First-principles data

bare Si(100), with buckled dimers (p(2×2)), surface Si atom (bonded to 3 Si, and to Si of the adsorbate; 0.2 Å below the adsorbate-free surface's top heavy atom) beside reacted SiMe3(OH) (split into C3H9Si (on Si) and OH (on Si)), coverage 0.85 per nm²; r2SCAN+rVV10 (remark: other products may be lower); lower end of the Si–Si bond-length range: 2.36 Å; length of the longest silicon–silicon bond: 2.41 Å; surface–adsorbate Si–Si bond distance: 2.35 Å